Computed values

ZrPt₂S₃Se₃ (space group P3m1, No. 156) by r2SCAN+D3(BJ) -> lowest Γ-point phonon frequency excluding acoustic modes (imaginary reported as negative) 26.80 cm^-1
RbAgSeTe₂ (space group C2/c, No. 15) by GGA-PBEsol -> lowest Γ-point phonon frequency excluding acoustic modes (imaginary reported as negative) 21.80 cm^-1
BaPb₃S₄ (space group Cmmm, No. 65), -1.6% [010] uniaxial strain by GGA-PBEsol -> lowest Γ-point phonon frequency excluding acoustic modes (imaginary reported as negative) -30.20 cm^-1
Pd₆Au₂CdAg₃ (space group I4mm, No. 107) by GGA-PBEsol -> lowest Γ-point phonon frequency excluding acoustic modes (imaginary reported as negative) 63.58 cm^-1
HfZr₂N (space group C2, No. 5), -1% [100] uniaxial strain by MACE-MPA-0 (machine-learned potential) -> lowest Γ-point phonon frequency excluding acoustic modes (imaginary reported as negative) 76.25 cm^-1
CuAg₃ (space group P6̄m2, No. 187) by EAM (force field) -> lowest Γ-point phonon frequency excluding acoustic modes (imaginary reported as negative) 51.19 cm^-1
CaCd₂Zn₂Se₅ (space group R3m, No. 160) by HSE -> lowest Γ-point phonon frequency excluding acoustic modes (imaginary reported as negative) 16.08 cm^-1
NiAs-type IrSn by HSE -> lowest Γ-point phonon frequency excluding acoustic modes (imaginary reported as negative) 107.1 cm^-1
MgRuO₄ (space group Pnc2, No. 30) by r²SCAN -> lowest Γ-point phonon frequency excluding acoustic modes (imaginary reported as negative) 118.7 cm^-1
CdZn₄S₂Te₃ (space group R3m, No. 160), under biaxial strain of -0.8% in the (101̄0) plane by MACE-MPA-0+D3(BJ) (machine-learned potential) -> lowest Γ-point phonon frequency excluding acoustic modes (imaginary reported as negative) 23.98 cm^-1
NbWSSe₃ (space group P3m1, No. 156), at 4 GPa by GFN1-xTB (tight binding) -> lowest Γ-point phonon frequency excluding acoustic modes (imaginary reported as negative) 29.27 cm^-1
AgLiHgSiSe4 (space group I-4) by GGA-PBEsol -> lowest Γ-point phonon frequency excluding acoustic modes (imaginary reported as negative) 26.16 cm^-1